Simulation summary

Measurements on ZnSnP2 (I-42d) find a = 5.65, c = 11.3 Å (chalcopyrite, 298 K) and a density of 4.53 g/cm³ (chalcopyrite, from lattice constants). According to r²SCAN, chalcopyrite ZnSnP2 in I-42d has a cell parameter a of 5.650 Å, a cell parameter along the c axis of 11.33 Å, a crystal density of 4.519 g/cm3, a mean distance to the closest neighbouring atom of 2.415 Å, a shortest Sn–neighbor distance in the first coordination shell of 2.521 Å and a distance from tin to the furthest atom in its first coordination sphere of 2.521 Å.